DFT results

| formula | case | functional | remark | segregation energy from a substitutional site in bulk Mo (negative if bound) (most stable site) [eV] |
|---|---|---|---|---|
| antimony at the Σ13 (510)[001] symmetric tilt boundary of body-centered cubic Mo | one solute atom per 0.76 nm² | GGA-PBEsol | the same calculation in r2SCAN missed its lab check | -1.11 |
| Au at the Mo/TiN coincidence phase boundary, (110) plane of Mo against the N-terminated (111) plane of TiN | one solute atom per 0.98 nm², matched at 14:13 surface cells, rotated by 0.8°, TiN strained by 0.2% and -2.7% | r²SCAN | not checked against measurements; an idealized interface, with no sites tried inside the TiN | -0.85 |